Computed values

compound & case & method & remark & base-10 logarithm of the equilibrium fractional coverage of the intact adsorbate at 250 °C, without reactions \\
\hline
a-SiO$_2$ with a surface OH coverage of 4.1 per nm² & (cyclopentadienyl)tris(dimethylamido)hafnium adsorbed on a full inhibitor layer of 1,2,4-triazole (bound by triazole + OH* → C2H2N3* + H2O; 3.4 per nm²), less one molecule per cell,, in-plane cell area 1.45 nm², pressure of the gas 10 Pa & transition-state theory on ωB97M-V//r2SCAN+rVV10 & not checked against measurements; one patch of a glass that a learned potential made; the slab has a lower form; with estimated vibrations & -6.1 \\